{"formula": "α-cristobalite SiO2(101) with 4.9 single silanols per nm²", "case": "band of the bend of OH bonded to Si (mixed with the Si-O stretch of OH bonded to Si; the lower in wavenumber of 2 such; one mode per cell) at the reacting site before the step O-HfCl3* + tBuOH → O-HfCl2(OtBu)* + HCl (earlier: HfCl4 binds at O-H and loses Cl as HCl), 1.6 nm² cell", "xc": "DFT (PBEsol)", "remark": "not checked against measurements", "infrared intensity (per cell, field normal to the surface) [km/mol]": 85}